First-principles data

With r2SCAN, we obtain for an In atom (with a share of the trapped electrons; neighbours O at 2.16, 2.20, 2.21 and 2.22 Å; nearest metal In at 2.88 Å; 1.73 Å from the defect) at an O vacancy (charge 0; the missing O was bonded to 3 In; nearest metals In at 1.6 Å, In at 1.7 Å, In at 2.0 Å and In at 3.8 Å) in a-InZnO (In:Zn = 5:1) (remark: a learned potential made the glass) a gain of s electrons in the atom's sphere (relative to the same atom without the defect) of 0.07.
With r2SCAN on r2SCAN+rVV10 geometries, we obtain for an F atom (bonded to Xe, and to Ga of the surface) of intact adsorbed XeF2 on clean GaN(10-10) slab (surface coverage 1.01 nm⁻²) (remark: at best metastable, as a reacted form is lower) a Bader charge of F (ground state) of -0.68 e.
Calculations on the reaction Zn-O + HF → Zn-F + H-O of one molecule with one Zn-O bond in amorphous phase of Zn2SiO4 (one reaction site selected for a low transition state, bond length 2.04 Å, 5 O on the attacked Zn, 1 Si and 2 Zn on the leaving O, angles to that bond at O of 104° and 125°) with rev-vdW-DF2 on r2SCAN+rVV10 geometries (remark: the same calculation in r2SCAN+rVV10 missed its lab check on reaction energies; a learned potential made the glass; other bonds change too; the search is unsure in glasses with a metal; the molecule falls apart with no barrier) yield a reaction energy (from the free gas and the empty glass, negative if favourable) of -0.76 eV.
With harmonic transition-state theory on RPBE//rev-vdW-DF2, we obtain for the reaction SiH2I2* → SiHI2* + H* on Si/Ti-terminated C54-TiSi2(131) (axes a < b < c) (remark: an adsorbate has partly split; it probably has a faster way to split) a log10 of the forward rate constant in s⁻¹ (200 °C) of 10.0, a log10 of the forward rate constant in s⁻¹ (300 °C) of 10.6 and a log10 of the forward rate constant in s⁻¹ (400 °C) of 11.0.
With HSE06, we obtain for a C_O-C_O pair in monoclinic Ga2O3 (charge +1, spin 1/2, on the O site with 3 Ga at a mean 1.91 Å and the O site with 3 Ga at a mean 1.91 Å, about Ci symmetry, nucleus: O with 3 Ga at 1.81 to 1.95 Å, 3.36 Å from the atom with the most spin, mean of 2 alike) an isotropic ¹⁷O hyperfine coupling a of -8.61 MHz, an axial ¹⁷O hyperfine coupling b (A∥ = a + 2b) of -2.80 MHz, a quadrupole coupling eQVzz/h of ¹⁷O of 6.77 MHz, a field-gradient asymmetry η of 0.07, a net spin on the atom (in its Voronoi cell) of 0.015 electrons and a net s spin on the atom (in its PAW sphere) of 0.001 electrons.
Calculations on the reaction Ni(tmeda)Cl2* → Ni(CH3N(CH3)CH2CHN(CH3)CH3)Cl2* + H* on Al-terminated NiAl(100) (tmeda: tetramethylethylenediamine) with rev-vdW-DF2 (remark: the barrier may be far too high, as the path may not begin at the reactant's lowest pose; it probably has a faster way to split) yield a C-H distance in the transition state (breaking bond) of 2.12 Å, a magnitude of the transition state's imaginary frequency (rigid slab) of 77 cm-1, a net Bader charge on the adsorbate in the transition state of -2.46 e and a zero-point correction to the forward barrier of -0.24 eV.
Calculations on the reaction N-SiH2(NEt2)* + NH2 → N-SiH2(NH2)* + NEt2 (ligand's substitution by a radical; following N-H* + SiH2(NEt2)2 → N-SiH2(NEt2)* + HNEt2; the grafted Si is bonded to one NH of the surface) on β-phase Si3N4(0001) with surface group densities of 6.0 nm⁻² (NH2) and 6.0 nm⁻² (NH) (lateral cell area of 1.50 nm²) with HSE06-D3(BJ)//r2SCAN+rVV10 with a ωB97M-V cluster correction (remark: not checked against measurements) yield an activation barrier (from the start of the path) of 0.32 eV, a transition-state energy (relative to the separated reactants) of 0.04 eV, a reverse barrier (from the adsorbed products) of 0.81 eV and an overall barrier (largest rise from any state to a later one, desorption included) of 0.32 eV.
Calculations on the reaction Al(iPr-amd)(C2H5)2* → Al(iPr-amd)(C2H5)* + C2H5* on Al-terminated Ni2Al3(10-11) (iPr-amd: N,N'-diisopropylacetamidinate) with optB88-vdW//rev-vdW-DF2 (remark: the same calculation in rev-vdW-DF2 missed its lab check) yield an activation barrier from the adsorbed reactant of 1.02 eV and an energy of the transition state relative to the gas-phase reactant of -0.91 eV.